First-principles data

DD-RSH-CAM predicts that C14H8S6 (P2_1/c) has a calculated minimum direct band gap of 2.882 eV.